Simulation summary

Task: estimate the a collision-limit estimate on PBE0-D3(BJ) result for the gas-phase reaction NiCl2(PMe3)2 → NiCl(PMe3)2 + Cl (remark: not checked against measurements; a ground state's spin is unsure).
Answer: upper-limit estimate of log10(k_∞ / s⁻¹) at T = 200 °C -17.4, upper-limit estimate of log10(k_∞ / s⁻¹) at T = 300 °C -11.3 and upper-limit estimate of log10(k_∞ / s⁻¹) at T = 400 °C -7.0

Q: What does r2SCAN molecular dynamics give for one impact of a neutral 25 eV Ar atom on (100)-oriented Si slab with a 2×1 reconstruction and every dimer atom singly terminated by H (incident along the normal, on a line that passes 0.35 Å from H 1.4 Å above the top and 0.28 Å from Si at the top, slab at 0 K, depths below the host's highest atom, negative above it) (remark: one trajectory, not a mean)?
A: The distance from the projectile to the nearest atom at 34.7 fs is 1.63 Å, the distance from the projectile to the nearest atom at 56.9 fs is 2.47 Å, the distance from the projectile to the nearest atom at 116.4 fs is 2.98 Å, the distance from the projectile to the nearest atom at 182.6 fs is 2.55 Å, the distance from the projectile to the nearest atom at 291.3 fs is 2.87 Å and the distance from the projectile to the nearest atom at 353.5 fs is 3.27 Å.

Task: estimate the ωB97M-V/C-PCM//B3LYP-D4 result for Al–Sb bond cleavage in Al(OH)₂(H₂O)-SbH₂ (a cluster model of AlSb) by HBr in aqueous solution (route starting with metal binding of the new group, in 1 M pre-associated etchant with 3 extra explicit solvent waters) (remark: this method missed its lab check; includes the metal's uptake of water; the metal may hold too few waters).
Answer: product-complex free energy at 25 °C, referenced to the free reactants -72.1 kJ mol⁻¹

Q: What does harmonic transition-state theory on r2SCAN+rVV10//rev-vdW-DF2 give for the reaction Ru(tmm)(CO)3* → Ru(tmm)(CO)2* + CO* on Al-terminated RuAl(100) (tmm: trimethylenemethane) (remark: the same calculation in rev-vdW-DF2 missed its lab check on barriers; a bond is so stretched that an adsorbate may be little more than its pieces; DFT didn't follow the whole path)?
A: The log₁₀(k_−1/s⁻¹), reverse step, per site with θ = 1 for each reacting adsorbate, T = 300 °C is -5.0.

Task: estimate the r²SCAN result for Sn_Al at the ISF on the (111) plane in AlAs [F4̄3m] (q = +1) (remark: not checked against measurements).
Answer: dopant segregation energy at the site closest to the fault plane, taken from the side of the polar fault with the lower dopant energy, negative values meaning segregation is favored 0.020 eV and dopant segregation energy at the most favorable site near the fault, taken from the side of the polar fault with the lower dopant energy, negative values meaning segregation is favored 0.014 eV

Task: estimate the optB88-vdW//r2SCAN+rVV10 result for the reaction Mo(MeCp)(CO)2(NO) → Mo(MeCp)(CO)(NO)* + CO* (Mo(MeCp)(CO)2(NO) = dicarbonyl(methylcyclopentadienyl)(nitrosyl)molybdenum) at a full inhibitor layer of acetylacetone (enol) (bound by Hacac → C5H7O2* + ½ H2; 2.7 per nm²) on clean W(110) (lateral cell area: 1.48 nm²) (remark: not checked against measurements; the top may be a constrained point on the way into the layer).
Answer: E_TS relative to the separated reactants 1.71 eV and ΔE_TS, inhibited minus uninhibited surface, each at its best site 7.29 eV

Q: What does r²SCAN give for B_Si–P_Si in alpha-quartz SiO₂ [P3₂21] (ground-state configuration in each charge state) (remark: the supercell may bias an open shell's anisotropy; not checked against measurements)?
A: The sensitivity of the defect formation energy to biaxial tensile strain in the (001) plane, charge state +1, electron chemical potential at the VBM is 99 meV/%, the lowest slope of formation energy vs. tensile strain among defect orientations, uniaxial stress along [100], charge +1, Fermi level at the valence band maximum is 27 meV/% and the max ∂E_form/∂ε for [100] uniaxial stress, tension positive, maximum taken over orientations, charge state q = +1, ε_F = VBM is 57 meV/%.

Q: What does harmonic transition-state theory on RPBE//rev-vdW-DF2 give for dissociation of adsorbed AlF₂I into AlF₂* and I* on Al-terminated Al₃Ta(110)?
A: The log10 k_fwd (s⁻¹) at 200 °C is 7.4, the log10 k_fwd (s⁻¹) at 300 °C is 8.3, the log10 k_fwd (s⁻¹) at 400 °C is 9.0, the log₁₀(k_−1/s⁻¹), reverse step, per site with θ = 1 for each reacting adsorbate, T = 300 °C is 11.1 and the log₁₀ of the surface reaction probability per collision from the gas phase at 300 °C is 0.0.

Task: estimate the transition-state theory on r2SCAN+rVV10 result for the reaction [C2H5O]* + HfCl4 → Cl* + [C2H5O]HfCl3 at a full inhibitor layer of ethanol (bound by EtOH + OH* → C2H5O* + H2O; 4.7 per nm²) on amorphous Ta₂O₅ with 4.7 OH/nm² (1.27 nm² surface unit cell, gas-phase pressure of 10 Pa) (remark: not checked against measurements; from a constrained structure, not a true saddle; one patch of a glass that a learned potential made; the products lie above the transition state; the slab has a lower form; the top may be a constrained point on the way into the layer; with estimated vibrations).
Answer: Arrhenius activation energy E_a with the adsorbed state as initial state, T = 250 °C 0.14 eV, log10 of the first-order pre-exponential factor for reaction of the adsorbed species in s⁻¹ at 250 °C 12.1, common logarithm of the forward reaction rate coefficient (per second, from the adsorbed state) at 250 °C 10.7 and log10 of the probability of reaction per gas-surface collision at 250 °C -2.7

Q: What does r2SCAN+rVV10 with PBEsol's Born charges and ε∞ give for perovskite-type SrZrO₃ ((111) film at 0% biaxial strain, space group Pnma, pseudocubic axes a ≤ b ≤ c, single domain at 0 K and fixed strain) (remark: not checked against measurements)?
A: The out-of-plane differential permittivity averaged over fields from −1 to +1 MV/cm is 35.9, the electric-field-induced polarisation normal to the film plane at 1 MV/cm is 3.09 μC/cm² and the stored energy density at an out-of-plane field of 1 MV/cm is 1.56 J/cm³.

Task: estimate the r2SCAN on HSE06 geometries result for In_Hf–v_O in monoclinic HfO₂ (charge +2, spin 1/2, on the O site with 3 Hf at a mean 2.08 Å, about C1 symmetry, nucleus: Hf with 7 O at 2.04 to 2.26 Å, 4.56 Å from the atom with the most spin).
Answer: Voronoi atomic spin population ρ 0.002 electrons

Task: estimate the HSE result for a Cd_Zr center in monoclinic ZrO₂ [P2₁/c] (ground-state configuration in each charge state) (remark: not checked against measurements).
Answer: E(0/2−) - E_VBM 1.38 eV, pressure derivative of the (0/-2) level position above the valence-band maximum 1 meV/GPa and ∂(E_CBM − ε(0/-2))/∂P -5 meV/GPa

Q: What does rev-vdW-DF2 give for the transition state for diffusion of H into the Al-terminated θ-CuAl2(001) surface (the most weakly bound atom of an adsorbed layer of 9.6 H atoms/nm² (7 per cell), with the others left on the surface, between its most stable site up to 2.15 Å deep and that 2.15 to 5 Å deep) (remark: the saddle leads to a state with another adatom moved)?
A: The signed vertical distance of H above the clean slab's top atoms is -0.07 Å, the H–Al NN distance is 1.74 Å, the H–Cu NN distance is 2.00 Å, the r(H···H) to the closest other H in the layer is 2.55 Å and the atoms-in-molecules (AIM) charge of hydrogen is -0.74 e.

Task: estimate the PBE0-D3(BJ)/SMD//B3LYP-D4 result for oxidation by aqueous HO₂⁻ of the Ge–Ge bond in germanium modeled as a GeH(GeH₃)₂–GeH₃ cluster (single-step oxidation in 1 M etchant, 3 extra water molecules treated explicitly) (remark: this method missed its lab check; ωB97M-V's barriers for Ge and SiGe are far above those from measured etch rates).
Answer: Gibbs free energy of activation ΔG‡ at 25 °C for the greatest climb from the reactants or any previously reached minimum 109.8 kJ mol⁻¹ and common logarithm of the transition-state theory (TST) rate per bond per second in 1 molar etchant at 25 °C -6.4

Task: estimate the r2SCAN+rVV10 result for polar o-HfO₂ with 9.38% of the cations replaced by Be and 4.69% of the O sites left vacant as compensation (σ = 0, single SQS configuration, Hf₂₉Be₃O₆₁) (remark: the polar phase is strongly distorted; a more distorted form of the stress-free polar phase is lower).
Answer: volume per cation 32.84 Å3 and mean polar displacement of the anions from their fluorite sites 0.240 Å

Task: estimate the r2SCAN on r2SCAN+rVV10 geometries result for Br-doped 2H-WS₂ (P63/mmc) with 2.08% of S sites substituted (7.7×10²⁰ cm⁻³) (bulk layered compound, periodic impurities in the neutral charge state, lattice vectors from r2SCAN+rVV10 before doping, SOC off) (remark: not checked against measurements; its carriers are neither clearly free nor bound).
Answer: energy of the conduction valley at 0.25 of the way from K to H relative to the band edge (undoped host) 0.168 eV and change on doping in the energy of the conduction valley at 0.25 of the way from K to H relative to the band edge 0.108 eV

Task: estimate the HSE06 (partly with r2SCAN force constants) + T-matrix and Boltzmann transport result for a B_Ga center in GaAs (neutral charge state) (remark: the same calculation in r2SCAN missed its lab check).
Answer: number density of defects degrading the 300 K lattice thermal conductivity by 10% 2.2e+19 cm^-3 and number density of defects degrading the 300 K lattice thermal conductivity by 50% 3.6e+20 cm^-3

Q: What does PBE0-D3(BJ)//ωB97X-D3(BJ) give for the gas-phase dissociative ionization e⁻ + Mn(EtCp) → Mn + EtCp⁺ + 2 e⁻ (remark: not checked against measurements; a ground state's spin is unsure)?
A: The 0 K thermochemical limit for the reaction is 10.31 eV.

Q: What does PBEsol with a finer k-mesh on r2SCAN+rVV10 geometries give for an orthorhombic (Pca2_1) Hf₀.₅Zr₀.₅O₂(001) ferroelectric capacitor with Ti-terminated TiN(111) electrodes at zero bias (8 cation planes thick, ordered alloy, rock-salt TiN strained to fit the film, abrupt single-domain model, polarization counted from cubic fluorite, with 1/6 O removed for each outermost cation at its top interface, polarized toward the top interface) (remark: not checked against measurements; the reference film became distorted at an interface; includes any change in the interface's reconstruction)?
A: The formation energy of the O-deficient interface from the stoichiometric one, referenced to O₂ at 0 K without correction is 6.18 eV per O removed.

Q: What does r²SCAN give for Ir vacancy in Ir [Fm-3m]?
A: The defect relaxation volume (108-site supercell) is -5.3 Å3 and the vibrational entropy of formation is 2.7 k_B.

Task: estimate the PBEsol on r2SCAN geometries result for a recoiling Ge atom in SiGe [F-43m] (bonded to 4 Si, 144-atom cell at 0 K, kicked along [0.32 -0.48 1], 26° from pointing at a bonded neighbour, on a line that passes 1.1 Å from the Si atom 2.2 Å ahead, one trajectory after a recoil of 17.2 eV) (remark: not checked against measurements).
Answer: excess potential energy ΔE_pot over the pristine lattice at the trajectory's highest-energy snapshot 12.43 eV

Q: What does r2SCAN on r2SCAN+rVV10 geometries give for a surface O atom (bonded to 2 Al, and to Si of the adsorbate; 0.2 Å above the adsorbate-free surface's top heavy atom; one of 3 alike) beside reacted SiH2I2 (split into SiH (on O), H (on Al) and 2 × I (on Al)) on bare (0001) surface of α-Al₂O₃ (areal coverage of 0.73 per square nanometer) (remark: other products may be lower)?
A: The ground-state QTAIM charge of O is -1.67 e, the Bader charge of O with the core hole (hole charge included) is -0.96 e and the initial-state O 1s CLS range over like atoms (max − min) is 0.19 eV.

Task: estimate the PBEsol (partly with r2SCAN force constants) + T-matrix and Boltzmann transport result for a Te_C center in beta-SiC (q = +1, 1 unpaired spin, defect density 1e20 cm⁻³, without phonon-carrier scattering) (remark: the same calculation in r2SCAN missed its lab check on dopants that give free carriers; the defect's scattering is probably a little low; leaves out scattering by the defect's spin or reorientation; may not be converged in the phonon mesh).
Answer: loss of lattice thermal conductivity (LTC) at room temperature 66 % and added lattice thermal resistivity Δ(1/κ_L) at room temperature 4.0 m K/kW

Q: What does LAK + Boltzmann transport with a constant mean free path give for Sc4Ir7Ge6 [Im-3m] (r2SCAN structure) (remark: not checked against measurements)?
A: The transverse orbital magnetoresistance ratio averaged over three axes for field times mean free path of 100 T nm is 0.48 %, the transverse orbital magnetoresistance ratio averaged over three axes for field times mean free path of 1000 T nm is 20 %, the longitudinal orbital magnetoresistance Δρ/ρ at Bℓ = 100 T nm, averaged over three axes is 0.33 % and the longitudinal orbital magnetoresistance Δρ/ρ at Bℓ = 1000 T nm, averaged over three axes is 10 %.